| Compound | Space group | Case | Method | Result |
|---|---|---|---|---|
| rhombohedral CuInSn(11-20) surface | R-3m | 4.5-Å-thick slab | PET-OMat-S (machine-learned potential) | surface energy 0.52 J/m2 |
| YPdAs | Pnma | (100) surface, 3.5 Å film | TASK | CBM depth below vacuum 0.94 eV |
| trigonal Na2ThF6(11-20) surface | P-31m | 11.3-Å-thick slab | r2SCAN-L | CBM depth below vacuum 1.61 eV |
| triclinic HgZn5S4Se2 | P1 | neutral point defect Hg_S (site 1 of 4), 24 atoms per supercell, pure elements as reference | GGA-PBEsol | energy of formation 4.05 eV |